Formula, Space group, Case, Method, Remark, Ionization potential (IP) [eV], measured
Ta2O5 (ditantalum pentoxide), Cmmm, "(010) surface plane, 6.5 Å thick film", HSE06@PBE, -, 6.83, -
Rb4HCl3, P4/mmm, "(110) surface plane, 6.5 Å thick film", PBE0@PBE, -, 5.07, -
zircon-type LuVO4, I41/amd, "(110) surface, 10.0 Å film", PBE, -, 7.60, -
Sb2Se2Te, -, "Si replacing Sb (next to 6 Se) in a sheet, -1.6% in-plane biaxial strain, 12.5% Si doping", HSE06, doubtful, 5.23, -
PbTe, P63/mmc, "(010) surface, 11.6 Å film", HSE06, -, 4.98, PbTe (Fm-3m): ionisation energy = 5 eV (photoemission threshold)
GaAl2As3, I-4m2, "(100) surface, 8.0 Å film", PBEsol, -, 5.27, -
Cd5S3Se2, I-4m2, "(100) surface plane, 6.3 Å thick film", r2SCAN, -, 5.92, -
Mo2S2SeTe, Cm, "sheet, 2L", HSE06@PBE, doubtful, 3.97, -
MgZn2S2Se, P3m1, "(11-20) surface plane, 7.9 Å thick film", PW91, -, 6.03, -
2H-SnS2, P-3m1, "sheet, 3 layers", PBE+D3(BJ), -, 6.68, "SnS2 (P-3m1): ionisation energy = 6.44 eV (single crystal, 300 K, slight surface contamination, possible band bending, XPS)"
cadmium zinc oxide CdZn2O3, P3m1, "(11-20) surface plane, 10.1 Å thick film", PBEsol+D3, -, 5.71, -
BiSbTe3, -, sheet, LDA, -, 5.32, -